r²SCAN+rVV10 run on In2LaSb2 [Cmcm, orthorhombic] finished: 450 nm reflectance = 61 %, 550 nm reflectance = 60 %, 633 nm reflectance = 61 %, 650 nm reflectance = 61 %
DFT-r2SCAN run on Y2PdPt3Si4 [P-4m2] finished: n(Si 3p) per atom summed over filled states = 2.9, mean energy of the filled silicon 3p states measured from the Fermi level = -4.21 eV